At the AM05 level, KYSn2O6 (space group Amm2) (starting from the Amm2 structure) (remark: doubtful: it includes the strain energy of another functional's geometry) shows a formation energy of -2.0 eV/atom. According to PBE+D3(BJ), TiSnWSe6 (space group Cm) has a formation energy of -0.6 eV/atom. At the PBE0 level, InGaAlSb3 (space group P3m1) ((0001) plane strained biaxially by +1%) shows a calculated band gap of 0.0 eV. At the DFT (PBE) level, ordered Hf0.5Zr0.5O2 (space group P21/m) ((010) plane strained biaxially by -1.5%) shows a calculated band gap of 4.2 eV. Measurements on NbAs (I41md) find a density of 7.93 g/cm³ (tetragonal) and a = 3.452, c = 11.68 Å (NbAs type). According to DFT (PBEsol), NbAs (space group I41md) has a density of 8.105 g/cm³, a mean distance to the nearest neighbour of 2.605 Å, a lattice constant a of 3.445 Å, a lattice constant c of 11.59 Å and a mean distance from the As site to its 6 nearest neighbours of 2.610 Å. According to HSE06@PBE, In4S5Se (space group C2) (remark: doubtful: the step to a band edge, which was taken from another method's bands, may not hold here) has a calculated smallest direct gap of 1.409 eV. According to rigid-ion Morse (force field), SnSiO4 (space group F-43m) (at 1.5 GPa) has a volume of 22 Å³/atom. In the lab, AlAs (F-43m) shows a shear modulus of 44 GPa and a Young's modulus of 116 GPa. At the DFT-LDA level, wurtzite AlAs shows a shear modulus (Hill average) of 41.54 GPa, a Young's modulus (Hill average) of 105.1 GPa, an elastic constant C11 of 135.7 GPa, an elastic constant C12 of 50.35 GPa and an elastic constant C13 of 35.90 GPa.